Calculated properties

compound & case & theory & result \\
\hline
second intermediate in the aqueous cleavage of the Si-H bond of Si(OSiH3)3-H (a cluster model of silicon's native oxide) by OH⁻ & 3 further explicit waters, etchant at 1 mol/L, associative path; at this point: with the bond broken and a new group on the center & B3LYP-D4/C-PCM & d(Si–H) for the bond to the leaving group 3.427 Å \\
gas-phase oxidative addition Ir(EtCp)(CO) + SiH4 → IrH(EtCp)(SiH3)(CO) & - & ωB97X-D3(BJ) & separation in the product of the silicon and hydrogen atoms whose bond was cleaved 2.49 Å; MBO of the broken Si–H bond in the product 0.09; newly formed Ir–Si bond distance in the product 2.34 Å; Ir-Si Mayer BO (bond formed, product) 0.94; newly formed Ir–H bond distance in the product 1.59 Å; Ir-H Mayer BO (bond formed, product) 0.83 \\